Sr2MoRhO6 (R-3) was studied in mBEEF, where its calculated bandgap equals 0.00 eV.
TaSn₂Pt₂Se₁₀ (P3̄m1, #164) was studied in rVV10, where its calculated bandgap equals 0.00 eV.